First-principles data

[r²SCAN+rVV10] orthorhombic NiGe (101)/orthorhombic PbCl2 (001) interface (remark: this method failed a lab check: work of separation): work of separation = 0.69 J/m²
[r²SCAN+rVV10] monoclinic La2Si2O7 (001)/zircon-type CaCrO4 (110) interface: work of separation = 0.81 J/m², shortest distance across = 2.24 Å, interface dipole = -0.65 eV